Simulation summary

| Compound | Symmetry | Method | Result |
|---|---|---|---|
| YScNi₂Si₄ | No. 38 | r2SCAN meta-GGA | bulk resistivity times mean free path along the axis where the product is largest 19.9 ×10⁻¹⁶ Ω m² |
| Y₃AgIn₃Ge₂ | No. 189 | r2SCAN meta-GGA | number of 4d electrons per yttrium atom in filled states 2.1; occupied Y 4d band center relative to the Fermi level -2.43 eV; number of 4d electrons per silver atom in filled states 9.7; occupied Ag 4d band center relative to the Fermi level -5.87 eV; number of 5s electrons per indium atom in filled states 1.1; occupied In 5s band center relative to the Fermi level -6.14 eV |
| ZnSe₃O₉ | No. 9 | r2SCAN meta-GGA | elastic tensor component C11 49.2 GPa; elastic tensor component C12 17.7 GPa; elastic tensor component C13 31.1 GPa; elastic tensor component C22 50.5 GPa; elastic tensor component C23 21.4 GPa; elastic tensor component C33 32.5 GPa |
| TiNb₃Mo₄ | No. 47 | r2SCAN meta-GGA | theoretical E_gap 0.00 eV |
| ZnV₃O₈ | No. 45 | r2SCAN+U | T_C 2.8 K; T_MFA 4.5 K; θ_CW 4.5 K; spin wave (SW) bandwidth W_SW 4.6 meV; spin-wave stiffness coefficient 7.8 meV Å²; exchange stiffness 0.02 pJ/m |
| YMg₂Rh₂ | No. 127 | r2SCAN meta-GGA | bulk modulus 97 GPa |
| KSn₄(PO₄)₃ | No. 161 | r2SCAN meta-GGA | B/G 1.00; P-wave velocity V_P 3.05 km/s; shear wave velocity 1.99 km/s; mean sound speed 2.19 km/s; Debye temp. 252 K; minimum lattice thermal conductivity 0.59 W m-1 K-1 |
| Fr₂Pd₂AuAs₂ | No. 12 | r2SCAN+rVV10 | shortest Pd–As bond length 2.44 Å; shortest Au–As bond length 2.47 Å; shortest Fr–Au bond length 3.49 Å |